When rhombohedral TlBiS₂ (thallium bismuth sulfide) in R-3m is calculated with DFT-r2SCAN, the theoretical minimum direct band gap is 0.723 eV. Measurements on it find a band gap of 0.4 eV.
We ran DFT-PBEsol on tetragonal InScN₂ in P4/mmm (sheared by +2.4% between the [001] and [110] axes) and found that its bulk modulus B is 195 GPa.
When tetragonal AlNiRuMo in P4mm is calculated with DFT-PBEsol (remark: without LO-TO splitting), the highest phonon wavenumber at q = 0 (without LO–TO splitting) is 326 1/cm.
We ran DFT-PBEsol on trigonal AlGaN₂ in P3m1 and found that its theoretical band gap is 2.85 eV.